Calculated properties

According to binary-encounter-Bethe (BEB) theory on Hartree-Fock orbitals with an ωB97M-V threshold, gaseous CuH(vtms) (name: hydrido(vinyltrimethylsilane)copper) (remark: not checked against measurements; its ionization threshold is unsure; Hartree-Fock's electronic state may differ from DFT's) has a maximum total electron-impact ionization cross section of 18.5 Å² and an electron impact energy at maximum σ_ion of 82 eV.

According to binary-encounter-Bethe (BEB) theory on Hartree-Fock orbitals with an ωB97M-V threshold, gaseous W(C6H6)(CO)3 (name: (benzene)tricarbonyltungsten) (remark: not checked against measurements; Hartree-Fock's electronic state may differ from DFT's) has a maximum total electron-impact ionization cross section of 25.9 Å² and an electron impact energy at maximum σ_ion of 79 eV.

At the binary-encounter-Bethe (BEB) theory on Hartree-Fock orbitals with an ωB97M-V threshold level, gaseous MoMe(CO)3 (name: tricarbonyl(methyl)molybdenum) (remark: not checked against measurements; Hartree-Fock's electronic state may differ from DFT's) shows a maximum total electron-impact ionization cross section of 15.6 Å² and an electron impact energy at maximum σ_ion of 84 eV.

According to binary-encounter-Bethe (BEB) theory on Hartree-Fock orbitals with an ωB97M-V threshold, gaseous Fe(CO)4 (name: tetracarbonyliron) (remark: not checked against measurements; Hartree-Fock's electronic state may differ from DFT's; a ground state's spin is unsure) has a maximum total electron-impact ionization cross section of 12.6 Å² and an electron impact energy at maximum σ_ion of 104 eV.

At the binary-encounter-Bethe (BEB) theory on Hartree-Fock orbitals with an ωB97M-V threshold level, gaseous Mo(EtCp)(CO)2(NO) (name: dicarbonyl(ethylcyclopentadienyl)(nitrosyl)molybdenum) (remark: not checked against measurements; its ionization threshold is unsure; Hartree-Fock's electronic state may differ from DFT's) shows a maximum total electron-impact ionization cross section of 28.2 Å² and an electron impact energy at maximum σ_ion of 81 eV.

According to binary-encounter-Bethe (BEB) theory on Hartree-Fock orbitals with an ωB97M-V threshold, gaseous SiClBr2 (name: dibromochlorosilyl radical) (remark: not checked against measurements) has a maximum total electron-impact ionization cross section of 13.5 Å² and an electron impact energy at maximum σ_ion of 64 eV.

According to binary-encounter-Bethe (BEB) theory on Hartree-Fock orbitals with an ωB97M-V threshold, gaseous AlMe2Br (name: bromodimethylaluminium) (remark: not checked against measurements) has a maximum total electron-impact ionization cross section of 12.9 Å² and an electron impact energy at maximum σ_ion of 65 eV.

According to binary-encounter-Bethe (BEB) theory on Hartree-Fock orbitals with an ωB97M-V threshold, gaseous i-C3F7OCH3 (name: heptafluoroisopropyl methyl ether) has a maximum total electron-impact ionization cross section of 13.9 Å².

According to binary-encounter-Bethe (BEB) theory on Hartree-Fock orbitals with an ωB97M-V threshold, gaseous NbF5 (name: niobium pentafluoride) (remark: not checked against measurements; Hartree-Fock's electronic state may differ from DFT's) has a maximum total electron-impact ionization cross section of 7.94 Å² and an electron impact energy at maximum σ_ion of 126 eV.

At the binary-encounter-Bethe (BEB) theory on Hartree-Fock orbitals with an ωB97M-V threshold level, gaseous SnF4(SMe2) (name: (dimethyl sulfide)tetrafluorotin) (remark: not checked against measurements) shows a maximum total electron-impact ionization cross section of 14.2 Å² and an electron impact energy at maximum σ_ion of 96 eV.

According to binary-encounter-Bethe (BEB) theory on Hartree-Fock orbitals with an ωB97M-V threshold, gaseous InH3(NHMe2) (name: (dimethylamine)trihydridoindium) (remark: not checked against measurements) has a maximum total electron-impact ionization cross section of 13.2 Å² and an electron impact energy at maximum σ_ion of 74 eV.

According to binary-encounter-Bethe (BEB) theory on Hartree-Fock orbitals with an ωB97M-V threshold, gaseous Ir(EtCp)2 (name: bis(ethylcyclopentadienyl)iridium) (remark: not checked against measurements; Hartree-Fock's electronic state may differ from DFT's) has a maximum total electron-impact ionization cross section of 39.1 Å² and an electron impact energy at maximum σ_ion of 73 eV.

According to binary-encounter-Bethe (BEB) theory on Hartree-Fock orbitals with an ωB97M-V threshold, gaseous HfF4(AsH3) (name: (arsine)tetrafluorohafnium) (remark: not checked against measurements; Hartree-Fock's electronic state may differ from DFT's) has a maximum total electron-impact ionization cross section of 11.0 Å² and an electron impact energy at maximum σ_ion of 98 eV.

According to binary-encounter-Bethe (BEB) theory on Hartree-Fock orbitals with an ωB97M-V threshold, gaseous Zn(allyl)2 (name: bis(allyl)zinc) (remark: not checked against measurements) has a maximum total electron-impact ionization cross section of 17.8 Å² and an electron impact energy at maximum σ_ion of 74 eV.

At the binary-encounter-Bethe (BEB) theory on Hartree-Fock orbitals with an ωB97M-V threshold level, gaseous Co(CO)2(NO)(CNMe) (name: dicarbonyl(methyl isocyanide)(nitrosyl)cobalt) (remark: not checked against measurements; its ionization threshold is unsure; Hartree-Fock's electronic state may differ from DFT's; spin-contaminated) shows a maximum total electron-impact ionization cross section of 15.7 Å² and an electron impact energy at maximum σ_ion of 100 eV.

According to binary-encounter-Bethe (BEB) theory on Hartree-Fock orbitals with an ωB97M-V threshold, gaseous Ni(EtCp) (name: (ethylcyclopentadienyl)nickel) (remark: not checked against measurements; Hartree-Fock's electronic state may differ from DFT's) has a maximum total electron-impact ionization cross section of 19.1 Å² and an electron impact energy at maximum σ_ion of 82 eV.

At the binary-encounter-Bethe (BEB) theory on Hartree-Fock orbitals with an ωB97M-V threshold level, gaseous C2H5Br (name: bromoethane) (remark: not checked against measurements) shows a maximum total electron-impact ionization cross section of 9.75 Å² and an electron impact energy at maximum σ_ion of 68 eV.

According to binary-encounter-Bethe (BEB) theory on Hartree-Fock orbitals with an ωB97M-V threshold, gaseous C2F (name: fluoroethynyl radical) has a maximum total electron-impact ionization cross section of 4.21 Å².

At the binary-encounter-Bethe (BEB) theory on Hartree-Fock orbitals with an ωB97M-V threshold level, gaseous AlCl3(py) (name: trichloro(pyridine)aluminium) (remark: not checked against measurements) shows a maximum total electron-impact ionization cross section of 22.6 Å² and an electron impact energy at maximum σ_ion of 74 eV.

According to binary-encounter-Bethe (BEB) theory on Hartree-Fock orbitals with an ωB97M-V threshold, gaseous TiF2(NMe2)2 (name: bis(dimethylamido)difluorotitanium) (remark: not checked against measurements; Hartree-Fock's electronic state may differ from DFT's) has a maximum total electron-impact ionization cross section of 19.3 Å² and an electron impact energy at maximum σ_ion of 87 eV.

According to binary-encounter-Bethe (BEB) theory on Hartree-Fock orbitals with an ωB97M-V threshold, gaseous CF2ClBr (name: bromochlorodifluoromethane) (remark: not checked against measurements) has a maximum total electron-impact ionization cross section of 9.53 Å² and an electron impact energy at maximum σ_ion of 84 eV.

At the binary-encounter-Bethe (BEB) theory on Hartree-Fock orbitals with an ωB97M-V threshold level, gaseous InMe(dmp) (name: (3-dimethylaminopropyl)(methyl)indium) (remark: not checked against measurements) shows a maximum total electron-impact ionization cross section of 22.7 Å² and an electron impact energy at maximum σ_ion of 74 eV.

According to binary-encounter-Bethe (BEB) theory on Hartree-Fock orbitals with an ωB97M-V threshold, gaseous SiF4(NH3) (name: amminetetrafluorosilicon) (remark: not checked against measurements; its ionization threshold is unsure) has a maximum total electron-impact ionization cross section of 8.43 Å² and an electron impact energy at maximum σ_ion of 114 eV.

At the binary-encounter-Bethe (BEB) theory on Hartree-Fock orbitals with an ωB97M-V threshold level, gaseous [LiBr]2 (name: lithium bromide dimer) (remark: not checked against measurements) shows a maximum total electron-impact ionization cross section of 11.9 Å² and an electron impact energy at maximum σ_ion of 55 eV.